trigonal Zr15Ge6C10(0001) surface (#164) by DFT-r2SCAN → specific surface energy 1.07 J/m2
orthorhombic Rb2O2 (#71) by DFT-r2SCAN → stabilisation energy of the self-trapped hole relative to the delocalised hole 0.68 eV, self-trapped hole level depth 1.69 eV
perovskite-type YRh3B (Pm-3m) by DFT-PBEsol → bulk modulus B0 203 GPa
trigonal Ca2YAgAsBr5 (#164) by r²SCAN+rVV10 → heat of formation -1.88 eV atom⁻¹
tetragonal Sm2LuAu3Sb4 (#122) by DFT-r2SCAN → density 10.52 g cm⁻³, energy relative to competing phases 5 meV per atom
cubic PrRhTe(100) surface (#216) by r²SCAN+rVV10 → specific surface energy 1.11 J/m2
monoclinic Mg2CdBe2Te5 (#5) by DFT-HSE06 → calculated smallest valence-to-conduction band separation at the same k-point 3.14 eV, calculated energy gap including spin-orbit interaction 2.70 eV
Ag4Ga3AlTe8 (P-4), (110) surface by r²SCAN+rVV10 → specific surface energy 0.41 J/m2
tetragonal ScCu2Si2 (#139) by DFT-r2SCAN → bulk modulus B0 132 GPa
PtSi (I4/mmm) by DFT-r2SCAN → shear modulus G 34.7 GPa, Young's modulus E 95.9 GPa
orthorhombic YNi4In(010) surface (#65) by DFT-r2SCAN (remark: on the Ni side of (010), next to Ni) → r²SCAN barrier height ΔE‡ for dissociating adsorbed NH3 0.88 eV, r2SCAN activation energy for NH3 dissociation from the gas phase 0.12 eV, final-state energy for NH3 dissociation onto adjacent sites (r2SCAN) -1.01 eV, ETS for NH3 dissociation in r2SCAN 0.12 eV
rhombohedral ZnTi2O4(0001) surface (#160) by DFT-r2SCAN → specific surface energy 1.28 J/m2